Computed values

rhodium iron nickel oxide RhFeNi2O6 (R3, No. 146), lead incorporated on the rhodium sublattice (PbRh), sublattice concentration 1/4
functional: r2SCAN+rVV10
computed energy gap between occupied and unoccupied states: 0.000 eV

Ca-Au-Cd compound CaAu4Cd2 (I4/mmm, No. 139), (100) surface plane, thickness t = 3.5 Å
functional: r²SCAN
surface energy σ: 1.07 J m⁻²